{"formula": "SiSe", "sg": "C2/m", "xc": "r2SCAN+rVV10", "formation energy per atom [eV atom⁻¹]": -0.28}